First-principles data

Formula, Space group, System, Theory, Remark, Result
SrAg2GeS4, I222, "(001) face, 11.4-Å-thick slab", mBEEF, -, ionization energy 5.36 eV
barium gold oxide (BaAuO2), R-3m, "(11-20) face, 8.4-Å-thick slab", BEEF-vdW, -, work function 4.71 eV
BaSbAs, P2_1/m, -, r2SCAN-L, doubtful, density of states within about 0.2 eV of the Fermi level 0.290 states/eV per atom
potassium cadmium chloride (K2CdCl4), C2/m, "(100) face, 11.5-Å-thick slab", r2SCAN, -, electron affinity 2.06 eV
platinum thallium phosphide (Pt5TlP), P4/mmm, "neutral thallium on the phosphorus site (TlP), 28-atom supercell, elemental reference states", r2SCAN+rVV10, doubtful: it includes the strain energy of another functional's geometry, formation energy 3.15 eV
Cr3N2, R-3c, -, HSE06, -, density of states within about 0.2 eV of the Fermi level 0.548 states/eV per atom
InSbS, C2/m, "nanosheet, number of layers: 4", r2SCAN+D4, -, mean electron effective mass 0.20 m_e
BiSbSeTe2, R-3m, "sheet, 1 layer", r2SCAN+D4, doubtful, electron affinity 4.34 eV
HfSc2Ru4In, C2/m, -, r2SCAN+SOC, -, density of states within about 0.4 eV of the Fermi level 0.710 states/eV per atom
In2AsBi, I-42d, "Cd substituting for In, 1 in 16", mBEEF, -, calculated gap between filled and empty levels 0.000 eV
PbHfO3, R-3, "(11-20) surface, 5.6 Å film", PBEsol, -, mean distance to the nearest neighbour 2.044 Å; distance between the film's outermost nuclei 4.643 Å; shortest distance between two atoms 1.957 Å
MnGaGe, P4/nmm, "Zr substituting for Mn, 25% Zr", PBEsol, -, density of states within about 0.4 eV of the Fermi level 0.472 states/eV per atom; spin polarisation near the Fermi level 21.74 %; net spin moment of the cell 6.617 μB; largest spin moment on one atom 2.404 μB
Zr4MoIr3, I4/mmm, "neutral Ir-on-Zr antisite, 32-atom cell", r2SCAN, -, mean outward shift of the defect site's first shell of neighbours 0.037 Å; largest shift of a host atom 0.282 Å
TiPd, P21/m, "(010) surface, 9.0 Å film", r2SCAN, -, surface energy 1.94 J/m2
Cd12Hg4PS15, Imm2, -, TM, -, calculated widest gap near the Fermi level 0.554 eV; calculated gap between filled and empty levels 0.000 eV
Mg2InPN4, Pmn2_1, -, HSE06, -, calculated widest gap near the Fermi level 3.274 eV; calculated gap between filled and empty levels 3.274 eV